Simulation summary

1. ZnNS₃ (space group #12): HSE06+D3(BJ) lowest q = 0 optical phonon frequency ν_opt (minus sign if imaginary) -69.23 cm^-1
2. In₂BiSe (space group #166), lattice fixed to that of In₂BiTe: r²SCAN lowest q = 0 optical phonon frequency ν_opt (minus sign if imaginary) 14.43 cm^-1